DFT results

Formula & Space group & Case & Method & Remark & Result \\
\hline
Sc2GaN3 & I4/mmm & at 6 GPa & HSE06 & - & unit cell dimension a 3.111 Å; c-axis length 13.05 Å; ρ$_{calc}$ 5.300 g/cc; average nearest-neighbor distance ⟨d$_{NN}$⟩ 2.129 Å; shortest N–neighbor distance in the first coordination shell 2.127 Å; d$_{max}$ from N to its first coordination shell 2.270 Å \\
Al$_{2}$InP$_{3}$ & P3m1 & (0001) in-plane biaxial strain of -0.5% & r2SCAN & - & mean atomic volume 22.0 Å³/atom \\
Al$_{4}$In$_{2}$AgLi$_{5}$Se$_{12}$ & I-4 & - & HSE06 & - & formation energy -1.08 eV atom⁻¹ \\
Zn$_{2}$IrTi & F-43m & - & vdW-DF & - & lowest zone-center optical phonon frequency (negative if imaginary) 128.2 cm^-1 \\
WTa$_{4}$ & R-3m & - & rev-vdW-DF2 & - & N(E) within ~0.2 eV of E$_{F}$ 1.089 states/eV per atom \\
InPt$_{2}$Mg & P4/mmm & - & r2SCAN & - & mean atomic volume 16.5 Å³/atom \\
n = 3 Ruddlesden–Popper Ti$_{3}$Sr$_{4}$O$_{10}$ & - & (110) in-plane biaxial strain of +0.8% & r2SCAN & - & relative change in the (110) interplanar spacing -0.478 % \\
Au2Cu2SnSb & I4mm & +2% biaxial strain in the (001) plane & HSE06 & - & calculated E$_{g}$ 0.00 eV \\
WPb$_{2}$O$_{5}$ & C2/c & - & r2SCAN & - & formation energy -1.85 eV atom⁻¹ \\
AlLa$_{2}$Te & P4/mmm & - & PBEsol & - & N(E) within ~0.2 eV of E$_{F}$ 0.801 states/eV per atom; Fermi-surface average of v$_{F}$ 3.099 10⁵ m/s; C$_{11}$ 71.26 GPa; C$_{12}$ 76.11 GPa; C$_{13}$ 11.46 GPa; C$_{33}$ 139.7 GPa \\
F & R-3m & at 4.5 GPa & r2SCAN & - & calculated E$_{g}$^dir 2.849 eV \\
CNb$_{2}$ & P-3m1 & - & PBEsol+DMFT & - & largest paramagnetic-state d-shell local moment at long times 0.047 μB; max. instantaneous d moment 1.682 μB; quasiparticle mass renormalisation 1.078 \\
TiSHI & R3m & - & LDA & without LO-TO splitting & highest optical phonon frequency at Γ 1032 cm^-1 \\
Ir$_{7}$Nb & Fm-3m & - & r2SCAN+SOC & - & formation energy -0.28 eV atom⁻¹ \\
InNaAs$_{2}$O$_{7}$ & C2 & - & HSE06+BSE & - & refractive index at 589 nm including excitonic effects 1.874 \\
IrCu & R-3m & - & PBEsol & - & compression modulus 271 GPa \\